Computed values

r2SCAN predicts that the Cl–Se complex (Clᵢ–Se_Si) in elemental silicon (Si) (net spin 0 μB at charge +1 and 1 μB at charge 0) (remark: it has rearranged away from the named sites; depends on the cell's size; such values missed their lab check) has a 0 K emission peak width (FWHM) for capture of a VBM hole by the 0 charge state of 0.05 eV.

HSE06 gives an As dopant on an O site (AsO) in monoclinic zirconium(IV) oxide (on the O site with 3 Zr neighbours at a mean 2.09 Å, net spin 0 μB at charge +3 and 1 μB at charge +2, in a metastable form at charge +3) (remark: it has rearranged away from the named sites; one charge is never the lowest (negative U); such values missed their lab check) an emission bandwidth at 0 K for electron capture by a center of charge +3 of 0.43 eV.

DD-r2SCAN gives Zn on Al's site next to a vacancy of N in wurtzite AlN (P63mc) (net spin 1 μB at charge -1 and 0 μB at charge -2) (remark: a lower electronic state was found; such values missed their lab check) a 0 K emission peak width (FWHM) for capture of a VBM hole by the -2 charge state of 0.53 eV.

HSE06 predicts that an oxygen divacancy (VO–VO) in monoclinic hafnium(IV) oxide (#14) (on the O site with 3 Hf neighbours at a mean 2.08 Å and the O site with 3 Hf neighbours at a mean 2.08 Å, net spin 1 μB at charge +3 and 0 μB at charge +2) (remark: the pair isn't bound at some charges; the host also self-traps holes; such values missed their lab check) has a 0 K emission peak width (FWHM) for capture of a VBM hole by the +2 charge state of 0.43 eV.

HSE06 gives Re on Al's site in α-Al2O3 (R-3c) (net spin 1 μB at charge -1 and 0 μB at charge -2) (remark: such values missed their lab check) a 0 K emission peak width (FWHM) for capture of a VBM hole by the -2 charge state of 0.68 eV.

HISS predicts that the Mg–B complex (MgSi–BC) in 4H-carborundum (on the hexagonal site of C and the hexagonal site of Si, net spin 0 μB at charge +3 and 1 μB at charge +2, in a metastable form at charge +2) (remark: it has rearranged away from the named sites; the same atoms are lower as another defect; one charge is never the lowest (negative U); such values missed their lab check) has an emission bandwidth at 0 K for electron capture by a center of charge +3 of 0.40 eV and a 0 K emission peak width (FWHM) for capture of a VBM hole by the +2 charge state of 0.43 eV.

HSE06 predicts that a Mn dopant on a Ti site (MnTi) in anatase titanium(IV) oxide (net spin 3 μB at charge 0 and 4 μB at charge -1) (remark: the host also self-traps holes; such values missed their lab check) has a 0 K emission peak width (FWHM) for capture of a VBM hole by the -1 charge state of 0.60 eV.

r2SCAN gives Zr on Ga's site in zinc-blende GaP (F-43m) (net spin 0 μB at charge +1 and 1 μB at charge 0) (remark: such values missed their lab check) an emission bandwidth at 0 K for electron capture by a center of charge +1 of 0.12 eV and a 0 K emission peak width (FWHM) for capture of a VBM hole by the 0 charge state of 0.12 eV.